Computed values

Within GGA-PBEsol, RuNi3Ge3Si (space group Pm) is found to have an enthalpy of formation of -0.42 eV/atom.
Within GGA-PBE, MnCoPt3Fe3 (space group P-4m2) is found to have an enthalpy of formation of -0.16 eV/atom.
A 2D form of Zr3SnS8 was studied in r²SCAN, where its enthalpy of formation equals -1.43 eV/atom.
Mg5Se2Te3 (space group I-4m2) was studied in RPBE, where its enthalpy of formation equals -1.03 eV/atom.